First-principles data

Ti3TaIn2 [P4/mmm, no. 123] was studied in DFT-r2SCAN, where its unit-cell edge length a equals 3.313 angstrom, its c-axis lattice parameter equals 10.13 angstrom, its density equals 8.279 g/cm³, its mean distance to the closest neighbouring atom equals 2.861 angstrom and its min. internuclear distance equals 2.782 angstrom.

The neutral tantalum vacancy (site 2 of 2) in Ta2NbWS8 [Pmm2, no. 25] (24-atom cell) was studied in rVV10, where its density of electronic states g(E) within roughly 0.4 eV on either side of the Fermi level equals 0.539 states/eV per atom.